Computed values

DFT (r2SCAN) predicts that LaCu5Si3 (Pnma) has a net spin moment of 0.00 Bohr magnetons per atom. r²SCAN+rVV10 predicts that AgCuCdSiS4 (I-4) has an energy cost of the most favourable interchange of two atoms of different species of 0.17 eV. r²SCAN+rVV10 predicts that Na2ZrSe3 (C2/m) has a calculated density of 4.40 g/cm^3, an energy relative to the most stable decomposition products of -81 meV atom⁻¹ and a cohesive energy E_c of 4.27 eV atom⁻¹. the study of doping limits (r²SCAN+rVV10, against HSE06's band edges) predicts that ordered GeTe0.875Se0.125 (R3m) has an n-type Fermi-level pinning position below the conduction band edge of 0.54 eV and a Fermi-level limit for hole doping, measured upward from the top of the valence band of -0.48 eV.